formula; symmetry; system; functional; remark; result
N2OSi2; No. 36; O_N–H_i pair, charge +1, spin 1/2, about C1 symmetry, nucleus: H with 2 O at 2.34 to 2.42 Å and 2 N at 2.52 to 2.53 Å, part of the defect and with the most spin; DD-PBE0 on HSE06 geometries; this charge is never the stable one; "isotropic ¹H HFCC a_iso 1421 MHz; ¹H dipolar hyperfine coupling T (A∥ = a_iso + 2T) 1.12 MHz; N↑ − N↓ in the atom's Voronoi cell 0.856 electrons"
bare W(110) surface; -; methoxo(methyl)bis(methylcyclopentadienyl)hafnium adsorbed, 1.13 nm² periodic slab model; RPBE//r2SCAN+rVV10; "not checked against measurements; crowded by its periodic images; the adsorbed molecule has a nearly broken bond"; molecular ΔE_ads (negative for binding) 0.48 eV
gas-phase reaction Hf(NEt2)(OMe)3 → Hf(NHEt)(OMe)3 + C2H4; -; -; transition-state theory on CCSD(T)//PBE0-D3(BJ); not checked against measurements; "log10(k∞/s⁻¹) at 200 °C -17.4; log10(k∞/s⁻¹) at 300 °C -12.0; log10(k∞/s⁻¹) at 400 °C -8.2"
gaseous GeMe(NH2)3⁺; -; doublet, cation of: triamino(methyl)germane; ωB97X-D3(BJ); -; max. bond angle N-Ge-N 110 degrees